DFT results

Q: What does revTPSS give for a neutral chromium vacancy in CsCrTe2 (R3m) (28-site supercell) (remark: doubtful: the moment doesn't fit the electron count, so bands are partly filled on this k-mesh)?
A: The total spin magnetic moment of the cell is 15.3 μ_B and the largest local magnetic moment (spin contribution) is 3.128 μ_B.

Task: estimate the vdW-DF-C09 result for a neutral Pb-on-S antisite in MgPbSSe (P2/m) (32-atom cell).
Answer: total spin magnetic moment of the cell 1.973 μ_B and largest local magnetic moment (spin contribution) 0.697 μ_B

Q: What does GGA-PBEsol give for bromine on the oxygen site (site 1 of 6) in Bi2S3O12 (C2/c) (1 out of 24)?
A: The total spin magnetic moment of the cell is 1 μ_B and the largest local magnetic moment (spin contribution) is 0.347 μ_B.

Task: estimate the TM result for a neutral Co interstitial in CoTeBr (C2/m) (36-atom cell).
Answer: total spin magnetic moment of the cell 2.999 μ_B and largest local magnetic moment (spin contribution) 1.518 μ_B

Q: What does OFR2 give for gold on the vanadium site in magnesium orthovanadate (Cmce) (1 out of 4) (remark: doubtful: the moment doesn't fit the electron count, so bands are partly filled on this k-mesh)?
A: The total spin magnetic moment of the cell is 1.5 μ_B and the largest local magnetic moment (spin contribution) is 0.354 μ_B.

Task: estimate the r2SCAN+rVV10 result for a neutral hafnium vacancy in Hf2Fe3Sn (P63/mmc) (36-site supercell) (remark: doubtful).
Answer: total spin magnetic moment of the cell 30 μ_B

Task: estimate the r2SCAN meta-GGA result for copper on the nickel site in BaCo3NiO8 (R-3m) (1 out of 4) (remark: doubtful).
Answer: total spin magnetic moment of the cell 7 μ_B

Task: estimate the GGA-PBEsol result for bromine on the sulfur site in zinc-blende beryllium sulphide (F-43m) (doped with 6.25% bromine) (remark: doubtful).
Answer: total spin magnetic moment of the cell 0.109 μ_B and largest local magnetic moment (spin contribution) 0.003 μ_B

Task: estimate the r2SCAN meta-GGA result for a neutral antimony vacancy (site 4 of 5) in In2Al6As3Sb5 (R3m) (48-site supercell) (remark: doubtful).
Answer: total spin magnetic moment of the cell 0.375 μ_B and largest local magnetic moment (spin contribution) 0.019 μ_B

Task: estimate the DFT-LDA result for bromine on the sulfur site (site 1 of 3) in silver thioarsenate (Pmn21) (1 out of 16).
Answer: total spin magnetic moment of the cell 0.926 μ_B and largest local magnetic moment (spin contribution) 0.186 μ_B

Q: What does rVV10 give for tantalum on the molybdenum site in molybdenum oxytrichloride (P21/c) (1 out of 8)?
A: The total spin magnetic moment of the cell is 7 μ_B and the largest local magnetic moment (spin contribution) is 0.444 μ_B.

Task: estimate the SCAN+rVV10 result for gallium on the titanium site in Ba3HfTi2O9 (P-3m1) (1 out of 6) (remark: doubtful).
Answer: total spin magnetic moment of the cell 1 μ_B

Q: What does r2SCAN+rVV10 give for gallium on the magnesium site in post-perovskite magnesium metagermanate (Cmcm) (1 out of 6)?
A: The total spin magnetic moment of the cell is 0.926 μ_B and the largest local magnetic moment (spin contribution) is 0.417 μ_B.

Task: estimate the GGA-PBEsol result for selenium on the chlorine site in BaO6Cl2 (Fdd2) (1 out of 8).
Answer: total spin magnetic moment of the cell 1 μ_B and largest local magnetic moment (spin contribution) 0.209 μ_B

Q: What does r2SCAN+rVV10 give for cadmium on the vanadium site in ilmenite-type CuVO3 (R-3) (1 out of 8)?
A: The total spin magnetic moment of the cell is 3 μ_B and the largest local magnetic moment (spin contribution) is 0.482 μ_B.

Q: What does r2SCAN+rVV10 give for strontium on the indium site (site 2 of 2) in ε-indium monoselenide (P-6m2) (1 out of 16)?
A: The total spin magnetic moment of the cell is 1 μ_B and the largest local magnetic moment (spin contribution) is 0.156 μ_B.